Task: estimate the DFT (LDA) result for Ag3Mg4Ru (P4/mmm, No. 123).
Answer: density of states within about 0.2 eV of the Fermi level 0.551 states/eV per atom

Task: estimate the WC result for Ga2Ho (Fd-3m, No. 227).
Answer: density of states within about 0.2 eV of the Fermi level 5.321 states/eV per atom, spin polarisation near the Fermi level -89.87 % and largest spin moment on one atom 3.552 μB
In the lab, Ga2Ho (P6/mmm) shows an ordered moment of 9.5 μB (for Ho, 4.2 K).